HSE06 run on orthorhombic Cs2PbTe2 [Ibam], +2.4% biaxial strain in the (001) plane (remark: doubtful) finished: effective mass of electrons = 1.32 m0
PET-OMat-S (machine-learned potential) run on tetragonal AlCu2Nb [P4/mmm] (remark: without LO-TO splitting) finished: top zone-centre optical mode = 283 cm⁻¹